binary-encounter-Bethe (BEB) theory on Hartree-Fock orbitals with an ωB97M-V threshold predicts that gaseous Zr(CF3)(OMe)3 (name: trimethoxo(trifluoromethyl)zirconium) (remark: not checked against measurements; Hartree-Fock's electronic state may differ from DFT's) has a total ionization cross section at an incident electron energy of 70 eV of 19.4 Å², a total ionization cross section at an incident electron energy of 100 eV of 20.1 Å², a total ionization cross section at an incident electron energy of 200 eV of 17.4 Å², a total ionization cross section at an incident electron energy of 500 eV of 11.0 Å² and a total ionization cross section at an incident electron energy of 1000 eV of 6.83 Å². r²SCAN+rVV10 predicts that rock salt Ga0.75Sc0.25N with B on 2.08% of the cation sites (stress-free, one quasi-random Ga35Sc12BN48 cell) (remark: not checked against measurements) has a cell parameter a of 4.292 Å. HSE06 (partly with r²SCAN force constants) + T-matrix and Boltzmann transport predicts that the point defect Sb_Ge in zincblende GeSi (ordered host, defect in charge state +1, excluding free-carrier scattering) (remark: the same calculation in r2SCAN missed its lab check on dopants that give free carriers; the real, disordered material conducts heat much less well) has a defect density threshold for 10% suppression of κ_ph at T = 300 K of 1.1e+19 cm⁻³ and a defect density threshold for 50% suppression of κ_ph at T = 300 K of 1.7e+20 cm⁻³. r²SCAN-D4//ωB97X-D3(BJ) gives gaseous SiF2(OSiMe3) (name: difluoro(trimethylsiloxo)silicon) (remark: not checked against measurements) an ionisation energy (vertical) of 9.04 eV, an AIE (cation rearranges) of 6.03 eV, an EA_vert of 0.92 eV, an adiabatic EA of 1.84 eV and a VDE of the anion of 2.83 eV. r2SCAN predicts that the +2 charge state of the peroxide created when holes self-trap in amorphous InGaZnO4 (mean over sites at the VBM, electron chemical potential at the CBM, referenced to the defect-free host film) (remark: a learned potential made the glass; not checked against measurements, and a related check on crystals missed) has a defect formation energy E^f[X^q] for q = +2 of 3.00 eV. r²SCAN with semicore states gives a Zn atom (bonded to 4 O at 1.88 to 2.10 Å) in amorphous InGaZnO_x (In/Ga/Zn molar ratio 3/1/2) (pristine structure from quench run 6) (remark: such values missed their lab check; a learned potential made the glass) a C_Q (e²qQ/h) of ⁶⁷Zn of -21.3 MHz. r²SCAN+rVV10 predicts that O-deficient, N-doped monoclinic HfO2 (P21/c), 3.12% of anion sites holding N and 1.56% of O sites empty for charge neutrality (Hf32O61N2 supercell, zero stress) has a mass per unit volume of 10.143 g/cm3 and an effective polar-mode frequency of 348 cm-1. DLPNO-CCSD(T)/CBS//B3LYP-D4 plus ωB97M-V/SMD solvation gives the cleavage of the Si–O bond by aqueous F⁻ in the Si(OH)F2-OSiH3 cluster model of SiO2 (plus 2 explicit H2O, etchant conc. 1 M, proceeding associatively) (remark: this method missed its lab check) a largest free energy barrier at 25 °C measured from the reactants or any preceding minimum of 86.9 kJ mol⁻¹ and a per-bond log10 TST rate (rate in s⁻¹) for 1 M etchant at T = 25 °C of -2.4. RPBE on rescaled rev-vdW-DF2 geometries gives P in place of one Ti atom 4.2 Å below the Si-terminated C49-TiSi2(021) surface (axes a < c < b, P relaxes off the site) (remark: the same calculation in rev-vdW-DF2 missed its lab check on pure metals; the real surface would probably be partly covered by its own adatoms) a ΔE_sub (P from PH3(g) − 3/2 H2(g), Ti to Ti(s)) of 4.11 eV. r²SCAN+rVV10 predicts that a short-circuited TaC(111)/Al0.67Sc0.33N(0001)/TaC(111) capacitor with a wurtzite film and C-terminated electrodes (single-domain ordered alloy film of 8 cation planes, less abundant cation in zigzag chains, atomically sharp contacts to rock-salt TaC strained to the film, first plane at the interface P points away from) (remark: not checked against measurements) has an average atoms-in-molecules (AIM) charge per cation in cation layer 7 of 2.23 e and an average atoms-in-molecules (AIM) charge per cation in cation layer 8 of 2.22 e. ωB97X-D3(BJ) gives the reactant complex of the gas-phase reaction HfCpCl3 + Si(OCH3)(OSiH3)3 → Hf(CH3O)CpCl2 + SiCl(OSiH3)3 (singlet; second reactant: a molecular model of a methoxy group; surface modeled: silica) a Si-Cl bond distance (bond that forms during the reaction) of 3.36 Å and a Mayer bond index of the Si-Cl bond that the reaction creates of 0.04. ωB97M-V/SMD//B3LYP-D4 predicts that the second intermediate in the aqueous oxidation of the Si-Si bond of Si(SiH3)2F-SiH3 (a cluster model of silicon) by HO2⁻ (3 further explicit waters, etchant at 1 mol/L, multistep oxidation; at this point: with the bond whole) has a Wiberg bond order between the central Si and the leaving Si of 0.89, a partial charge on the central Si from IAO population analysis of 0.50 e and an IAO partial charge of the leaving silicon atom of 0.53 e. rev-vdW-DF2 predicts that ScCp3 adsorbed on bare Cu(111) (adsorbed as the whole molecule, 1.14 per square nanometre) (remark: the same calculation in r2SCAN+rVV10 missed its lab check; partly dissociated, with a bond stretched by over 18%) has an E_ads (negative for stable adsorption) of -0.89 eV. PW6B95-D3(BJ)//ωB97X-D3(BJ) gives the gas-phase abstraction Mo(PhEt)2 + H → Mo(cyclo[C(CH2CH2)CHCHCHCHCH])(PhEt) + H2 (PhEt: ethylbenzene) (remark: the same calculation in ωB97M-V missed its lab check on transition metals' reaction enthalpies) an enthalpy change from reactants to products at 298 K of -12.3 kJ mol⁻¹. HSE06-D3(BJ)//r²SCAN+rVV10 gives the reaction SiH2I2 → SiH2I* + I* (opening one of the surface's Si-Si bonds) on Si(100)-(2×1), with one H on each dimer atom (1.18 nm² cell) (remark: r2SCAN+rVV10 missed its lab check on barriers) an activation barrier from the adsorbed state of 1.83 eV and an apparent barrier (transition state vs. separated reactants) of 1.21 eV. harmonic transition-state theory on optB88-vdW//rev-vdW-DF2 gives the reaction Mo(N(CH3)2)* → Mo(CH3NCH2)* + H* on Si-terminated Mo5Si3(110) (remark: the same calculation in rev-vdW-DF2 missed its lab check on barriers; the barrier may be too low, as DFT didn't follow the whole path) a log10 k_f(200 °C) in s⁻¹ of 5.0, a log10 k_f(300 °C) in s⁻¹ of 6.4, a log10 k_f(400 °C) in s⁻¹ of 7.3 and a log10 of the reverse reaction rate per site in s⁻¹ at unit coverages and 300 °C of 8.4.